Within DFT (PBE), Hf4Nb2O13 (P-1) is found to have a formation enthalpy of -2.99 eV per atom. Within hybrid DFT (HSE06), C4 Cu1 Rb1 Sr1 (Pmm2, No. 25) is found to have a formation enthalpy of 0.25 eV per atom. F3 K1 Pd1 (Pnma, No. 62) was studied in DFT (r2SCAN), where its formation enthalpy equals -2.13 eV per atom. Within r²SCAN+rVV10, Cu1 Hg1 O2 (C2/m, No. 12) is found to have a formation enthalpy of -0.59 eV per atom. Within r²SCAN+rVV10, Ag2 Cl6 U1 (P-6, No. 174) is found to have a formation enthalpy of -1.48 eV per atom. PrZn2 (Fd-3m) was studied in DFT (PBE), where its formation enthalpy equals -0.31 eV per atom. Mn3 Zn1 (Cmcm, No. 63) was studied in DFT (r2SCAN), where its formation enthalpy equals -0.06 eV per atom. Within DFT (r2SCAN), Cl3 Kr1 Mo1 (P6_3/mmc, No. 194) is found to have a formation enthalpy of -0.97 eV per atom. Ba1 I4 Zn1 (I4_1/a, No. 88) was studied in HSEsol, where its formation enthalpy equals -1.34 eV per atom. La2MnH7 (R-3m) was studied in DFT (PBE), where its formation enthalpy equals -0.45 eV per atom. Within r²SCAN+rVV10, Rb2PdS6 (Pccm) is found to have a formation enthalpy of -0.59 eV per atom. Mn2 O4 Pb1 (Ama2, No. 40) was studied in DFT (r2SCAN), where its formation enthalpy equals -1.79 eV per atom. Within r²SCAN+rVV10, Cu2 Gd1 Pt1 Zn2 (Imm2, No. 44) is found to have a formation enthalpy of -0.51 eV per atom. Within DFT (r2SCAN), Be2 H2 O1 (I-4m2, No. 119) is found to have a formation enthalpy of -1.15 eV per atom. Within DFT (r2SCAN), Fe1 Ga1 Nb1 (P-62m, No. 189) is found to have a formation enthalpy of -0.23 eV per atom. Within r²SCAN+rVV10, Ag1 Ga1 I6 Rb2 (P2_1/c, No. 14) is found to have a formation enthalpy of -0.92 eV per atom.